Computed values

monoclinic Li3Cu(CO3)(PO4) (P21/m, No. 11) was studied in r2SCAN+U, where its rigidity modulus equals 21 GPa and its Young's modulus equals 59 GPa.
Within an optimally tuned hybrid (PBE-based, with a spin-orbit correction), orthorhombic Rb2LiNbS4 (Fddd, No. 70) is found to have a calculated band gap indirectness (E_dir − Eg) from the optimally tuned hybrid of 0.00 eV.
cubic perovskite AgMgF3 (Pm-3m, No. 221) was studied in AFQMC on cohesion (with the RPA's size correction), where its AFQMC atomization energy per atom equals 4.159 eV/atom and its relative correlation contribution to the cohesive energy equals 26 %.
Within r2SCAN meta-GGA, BaTa6O16 (Amm2) is found to have an atomic volume of 13.1 Å³/atom.
Within r2SCAN meta-GGA, Na2Bi4O7 (C2/c) is found to have an atomic volume of 19.2 Å³/atom.
Within derived from diffusion Monte Carlo on cohesion (with LDA's fixed nodes) and from the RPA on formation and cohesion (on r2SCAN's orbitals), trigonal Mg3SeS2 (P-3m1, No. 164) is found to have a RPA underestimate of E_coh of 0.16 eV/atom.
BaV3O8 (P21/m) was studied in r2SCAN+U, where its rigidity modulus equals 32.9 GPa and its Young's modulus equals 86 GPa.
The (20-21) surface of ScTe (P63/mmc) was studied in r2SCAN meta-GGA, where its surface energy per unit area equals 0.63 J/m2.